Computed values

According to DFT (r2SCAN), the substitutional Mn-Mn pair on Mo sites in Mo (Im$\bar{3}$m, no. 229) (supercell size: 108 sites) has a Mn–Mn separation in the most stable configuration found of 2.78 angstrom.